Within TASK on r2SCAN geometries, hexagonal InN (P63mc) with Sn substituting for 6.25% of the In atoms (2.0×10²¹ cm⁻³) (periodic array of neutral dopants, at the undoped r2SCAN lattice, no spin-orbit coupling) (remark: not checked against measurements) is found to have a dopant scattering potential for electrons (rms matrix element times cell volume, between states 0.55 Å⁻¹ apart and 1.44 eV from the band edge) of 52 eV Å³.

hexagonal GaN (P63mc) with Hf substituting for 2.78% of the Ga atoms (1.2×10²¹ cm⁻³) (periodic array of neutral dopants, at the undoped r2SCAN lattice, no spin-orbit coupling) was studied in HSE06 on r2SCAN geometries (remark: not checked against measurements), where its dopant scattering potential for electrons (rms matrix element times cell volume, between states 0.61 Å⁻¹ apart and 1.21 eV from the band edge) equals 27 eV Å³.

Zn2SnO4 (P4122) with Hf on 6.25% of the Sn sites (7.7×10²⁰ cm⁻³) (periodic array of neutral dopants, at the undoped r2SCAN lattice, no spin-orbit coupling) was studied in LAK on r2SCAN geometries (remark: not checked against measurements), where its dopant scattering potential for electrons (rms matrix element times cell volume, between states 0.63 Å⁻¹ apart and 1.11 eV from the band edge) equals 49 eV Å³.